Boltzmann equation in r2SCAN gives NbIrRbO6 (Cm) (temperature: 300) a mean relative phonon linewidth at room temperature (r2SCAN) of 4.2 % and a proportion of κL due to wave-like phonon tunnelling at room temperature (Boltzmann equation, r2SCAN) of 29.48 %.
Boltzmann equation in r2SCAN predicts that V2ScAgTe4 (P21/m) (temperature: 300) has a mean relative phonon linewidth at room temperature (r2SCAN) of 4.9 % and a relative coherence contribution to the lattice thermal conductivity at room temperature (r2SCAN) of 25 %.
Boltzmann equation in r2SCAN gives W6ZrLi8N12 (P-31m) (temperature: 300) a mean relative phonon linewidth at room temperature (r2SCAN) of 0.5 %.
Boltzmann equation in r2SCAN predicts that Cu4TlRbCs2Ge4Se12 (P4cc) (temperature: 300) has a mean relative phonon linewidth at room temperature (r2SCAN) of 6.1 % and a relative coherence contribution to the lattice thermal conductivity at room temperature (r2SCAN) of 57 %.